| compound | symmetry | system | theory | remark | result |
|---|---|---|---|---|---|
| dinickel silicide | Pnma | Brᵢ migration, at rest Br takes a site of Si and pushes that atom out | RPBE on rescaled r2SCAN geometries | not checked against measurements; the whole cell distorts with the interstitial, so it may depend much on the cell's size; the small cell strains the interstitial, raising its energy; the small cell strains the saddle, raising its energy; the whole cell distorts at a saddle, so it may depend much on the cell's size; an unconverged hop may be higher; a lower path may have been missed | migration barrier for diffusion along [010] (without zero-point energy) 0.76 eV; migration barrier for diffusion along [010] (with zero-point energy from r2SCAN) 0.76 eV |
| nickel monosilicide | Pnma | Pᵢ migration, at rest P takes a site of Si and pushes that atom out | DFT-r2SCAN | not checked against measurements; the lowest interstitial has a host atom off its site, which may take a high barrier to reach; in the undisturbed crystal it would dissolve less, bind to vacancies much more strongly and perhaps move faster; reaching this path from the most stable site may cost more | migration barrier for diffusion along [010] (without zero-point energy) 1.63 eV; migration barrier for diffusion along [010] (with zero-point energy) 1.62 eV |